DFT results

With r2SCAN+rVV10, we obtain for adsorbed MoCl5 on a bare monoclinic HfO2 (-111) surface (associative (non-dissociative) adsorption at 0.76 nm⁻²) (remark: at best metastable, as a reacted form is lower in r2SCAN+rVV10) a shortest bond from adsorbate Cl to surface Hf of 2.64 Å, a shortest bond from adsorbate Mo to surface O of 1.80 Å and a largest change in Mo-Cl bond length on adsorption of 0.260 Å.